First-principles data

[transition-state theory on HSE06-D3(BJ)//r2SCAN+rVV10] model SiOCH: methylated a-SiO2, 2.8 Si-CH3 nm⁻², 1.4 OH nm⁻², Si3H8 adsorbed, 1.45 nm² supercell, gas pressure 10 Pa (remark: not checked against measurements; one patch of a glass that a learned potential made; the slab may have a lower form): log₁₀ of the equilibrium fractional surface coverage of the undissociated molecule at 250 °C, reactions excluded = -6.9
[transition-state theory on rev-vdW-DF2//r2SCAN+rVV10] amorphous HfO2 with 6.7 OH per 100 Å² of surface, MoCl5 adsorbed on a full inhibitor layer of butylphosphonic acid (bound by BuPO3H2 + OH* → PC4H10O3* + H2O; 3.3 per nm²), less one molecule per cell,, 1.19 nm² supercell, gas pressure 10 Pa (remark: not checked against measurements; one patch of a glass that a learned potential made; with estimated vibrations): log₁₀ of the equilibrium fractional surface coverage of the undissociated molecule at 400 °C, reactions excluded = -6.6
[transition-state theory on rev-vdW-DF2//r2SCAN+rVV10] NiSi(010) without adsorbates, in the Pnma convention that takes b as the shortest axis, tricarbonyl(trimethylenemethane)ruthenium adsorbed, 1.13 nm² supercell, gas pressure 10 Pa (remark: not checked against measurements; a lower, reacted state exists; the adsorbed molecule has a nearly broken bond; the slab has a lower form): log₁₀ of the equilibrium fractional surface coverage of the undissociated molecule at 250 °C, reactions excluded = -0.8
[transition-state theory on rev-vdW-DF2//r2SCAN+rVV10] Mo(110) (clean surface), bis(acetylacetonato)dioxomolybdenum adsorbed on a full inhibitor layer of butanethiol (bound by BuSH → C4H9S* + ½ H2; 5.9 per nm²), 1.54 nm² supercell, gas pressure 10 Pa (remark: not checked against measurements; with estimated vibrations): log₁₀ of the equilibrium fractional surface coverage of the undissociated molecule at 250 °C, reactions excluded = -8.9
[transition-state theory on r2SCAN+rVV10] W(110) (clean surface), bis(ethylbenzene)molybdenum adsorbed on a full inhibitor layer of butylphosphonic acid (bound by BuPO3H2 → PC4H10O3* + ½ H2; 5.4 per nm²), 1.48 nm² supercell, gas pressure 10 Pa (remark: not checked against measurements; with estimated vibrations): log₁₀ of the equilibrium fractional surface coverage of the undissociated molecule at 250 °C, reactions excluded = -9.2
[transition-state theory on HSE06-D3(BJ)//r2SCAN+rVV10] amorphous Al2O3 with 7.2 OH per 100 Å² of surface, MoCl5 adsorbed on a full inhibitor layer of ethanethiol (bound by EtSH + OH* → C2H5S* + H2O; 4.5 per nm²), 1.11 nm² supercell, gas pressure 10 Pa (remark: not checked against measurements; one patch of a glass that a learned potential made; the slab has a lower form; with estimated vibrations): log₁₀ of the equilibrium fractional surface coverage of the undissociated molecule at 400 °C, reactions excluded = -6.3
[transition-state theory on rev-vdW-DF2//r2SCAN+rVV10] Ru(0001) (clean surface), tricarbonyl(trimethylenemethane)ruthenium adsorbed on a full inhibitor layer of thiophene (bound by thiophene → C4H4S*; 2.5 per nm²), less one molecule per cell,, 1.57 nm² supercell, gas pressure 10 Pa (remark: not checked against measurements; it binds more strongly between the inhibitors; with estimated vibrations): log₁₀ of the equilibrium fractional surface coverage of the undissociated molecule at 250 °C, reactions excluded = -8.0
[transition-state theory on optB88-vdW//r2SCAN+rVV10] non-crystalline Si3N4 with 4.3 surface NH2 and 4.3 surface NH per square nanometer, bis(tert-butylimido)bis(dimethylamido)molybdenum adsorbed on a full inhibitor layer of butanal (bound by butanal → C4H8O*; 0.9 per nm²), 1.16 nm² supercell, gas pressure 10 Pa (remark: not checked against measurements; crowded by its periodic images; one patch of a glass that a learned potential made; the slab has a lower form; with estimated vibrations): log₁₀ of the equilibrium fractional surface coverage of the undissociated molecule at 250 °C, reactions excluded = -1.2
[transition-state theory on optB88-vdW//r2SCAN+rVV10] amorphous TiO2 with 4.1 OH per 100 Å² of surface, MoO2Cl2 adsorbed, 1.46 nm² supercell, gas pressure 10 Pa (remark: not checked against measurements; one patch of a glass that a learned potential made): log₁₀ of the equilibrium fractional surface coverage of the undissociated molecule at 250 °C, reactions excluded = -3.2
[transition-state theory on r2SCAN+rVV10] bare TiN(100) surface, HfCl4 adsorbed on a full inhibitor layer of 3-hexyne (bound by hexyne → C6H9* + ½ H2; 2.8 per nm²), 1.78 nm² supercell, gas pressure 10 Pa (remark: not checked against measurements; its electronic state is in doubt; with estimated vibrations): log₁₀ of the equilibrium fractional surface coverage of the undissociated molecule at 250 °C, reactions excluded = -9.1
[transition-state theory on HSE06-D3(BJ)//r2SCAN+rVV10] Si(100)-(2×1):H with one H per dimer atom, B2H6 adsorbed, 1.18 nm² supercell, gas pressure 10 Pa (remark: not checked against measurements): log₁₀ of the equilibrium fractional surface coverage of the undissociated molecule at 250 °C, reactions excluded = -8.3
[transition-state theory on rev-vdW-DF2//r2SCAN+rVV10] model Ru native oxide: disordered RuO2 overlayer on Ru(0001), 3.8 OH per nm², bis(ethylcyclopentadienyl)ruthenium adsorbed on a full inhibitor layer of (dimethylamino)trimethylsilane (bound by SiMe3(NMe2) + H* → SiC3H9* + C2H7N; 2.5 per nm²), less one molecule per cell,, 1.57 nm² supercell, gas pressure 10 Pa (remark: not checked against measurements; its electronic state is in doubt; one patch of a glass that a learned potential made; with estimated vibrations): log₁₀ of the equilibrium fractional surface coverage of the undissociated molecule at 250 °C, reactions excluded = -7.9
[transition-state theory on rev-vdW-DF2//r2SCAN+rVV10] amorphous WO3 with 4.1 OH per nm² (a model of tungsten's native oxide), carrying the product of O-H* + MoO2Cl2 → O-MoO2Cl* + HCl, H2 adsorbed, 1.46 nm² supercell, gas pressure 10 Pa (remark: not checked against measurements; one patch of a glass that a learned potential made; the precursor's own reaction is doubtful): log₁₀ of the equilibrium fractional surface coverage of the undissociated molecule at 250 °C, reactions excluded = -7.1
[transition-state theory on optB88-vdW//r2SCAN+rVV10] Cu(111) (clean surface), RuO4 adsorbed on a full inhibitor layer of butylamine (bound by BuNH2 → C4H10N* + ½ H2; 6.1 per nm²), less one molecule per cell,, 1.48 nm² supercell, gas pressure 10 Pa (remark: not checked against measurements; with estimated vibrations): log₁₀ of the equilibrium fractional surface coverage of the undissociated molecule at 250 °C, reactions excluded = 0.0
[transition-state theory on optB88-vdW//r2SCAN+rVV10] wurtzite CoO(0001) with 5.7 bridging OH per nm² (a model of cobalt's native oxide), HfCl4 adsorbed on a full inhibitor layer of acetic acid (bound by AcOH + OH* → C2H3O2* + H2O; 5.7 per nm²), less one molecule per cell,, 1.40 nm² cell, gas at 10 Pa (remark: not checked against measurements; this method nearly closes the oxide's gap; with estimated vibrations): log₁₀ of the equilibrium fractional surface coverage of the undissociated molecule at 250 °C, reactions excluded = 0.0